Crystal; Case; Theory; Remark; Charge state at the electrode's Fermi level [e]; Number of Bader electrons that the electrode gains from the defect; Bader charge of the Al atom [e]
Al in place of Hf in a stack of (010) monoclinic HfO2 between (001) TiN electrodes; interface 1, m-HfO2 side, 10.7 Å from the electrode's surface plane, site bonded to 7 O, 9.4×10¹³ /cm²; LAK; one site in one model; -1; -0.47; 2.60